Calculated properties

Compound & Space group & Theory & Result \\
\hline
monoclinic K2O & C2/m, #12 & DD-RSH-CAM & calculated band gap 1.0 eV \\
tetragonal Mn5Co2Al(113) surface & P4/nmm, #129 & r2SCAN & surface energy per unit area 2.2 J/m2 \\
Cr8B & Pmmn & r2SCAN & average volume per atom 12 A^3/atom \\
rhombohedral NaMoAsS & R3m, #160 & AFQMC on cohesion (with the RPA's size correction) & AFQMC cohesive energy 4.25 eV/atom; relative correlation contribution to the cohesive energy 76 % \\
Ba2HfOS3 & P4/nmm & r2SCAN & formation energy -2.4 eV/atom \\
Ba2LaTaO6 & C2/m & r2SCAN & calculated band gap 4.1 eV \\
monoclinic Cs2LiNbSe4 & C2, #5 & HSEsol & calculated band gap 2.7 eV \\
tetragonal Rb2NiSe3 & I4/mmm, #139 & r2SCAN & calculated band gap 0.0 eV \\